Computed values

optB88-vdW//rev-vdW-DF2 predicts that the reaction MoH2Cp2* + H* → MoHCp2* + H2* on Mo(110) (remark: the same calculation in rev-vdW-DF2 missed its lab check; an adsorbate's ring lies on the surface, and has nearly left its metal; the barrier may be far too high, as the path may not begin at the reactant's lowest pose; probably too high; only an estimate, as no saddle converged) has an activation barrier with respect to the separately adsorbed reactants of 2.92 eV. optB88-vdW//rev-vdW-DF2 predicts that the reaction Ir(C2H4)2(Cp)* + O* → Ir(cyclo[CCHCHCHCH])(C2H4)2* + OH* on Ir(211) precovered with 7.7 O per nm² (periodic surface cell of 1.82 square nanometres) (remark: the same calculation in rev-vdW-DF2 missed its lab check on clean surfaces' barriers; the barrier may be too high, as the path starts above the reactants' lowest state) has an activation barrier with respect to the separately adsorbed reactants of 1.23 eV. rev-vdW-DF2 gives the surface reaction Rh(CH2CHCHCH2)* + O* = Rh* + CH2CHCH(CH2)O* on the (100) facet of Rh (remark: this method missed its lab check; an earlier saddle may be higher) an activation barrier with respect to the separately adsorbed reactants of 1.82 eV. rev-vdW-DF2 predicts that the reaction of Al(N(CH3)2)2* with ZrCl4* to Al(N(CH3)2)2Cl* + ZrCl3* on the Al-terminated (110) face of D023 ZrAl3 (remark: this method missed its lab check) has an activation barrier with respect to the separately adsorbed reactants of 0.71 eV. rev-vdW-DF2 gives the reaction HI* + Cl* → HCl* + I* on Ru(0001) precovered with 5.9 Cl per nm² (periodic surface cell of 1.02 square nanometres) (remark: this method missed its lab check on clean surfaces' barriers; the barrier may be too low, as DFT didn't follow the whole path; DFT didn't follow the whole path) an activation barrier with respect to the separately adsorbed reactants of 0.62 eV and an activation barrier for the back reaction starting from separately adsorbed products of 1.14 eV. r²SCAN+rVV10//rev-vdW-DF2 predicts that the step BF* + H* → HF* + B* on the (111) facet of Pt (remark: the same calculation in rev-vdW-DF2 missed its lab check; the saddle is only one stage's, and another may be higher; DFT didn't follow the whole path) has an activation barrier with respect to the separately adsorbed reactants of 2.50 eV.